Computed values

* orthorhombic Al2GaMg8 [Immm]: r2SCAN ε2^inter(3 eV) 7.7, ε2^inter(5 eV) 1.2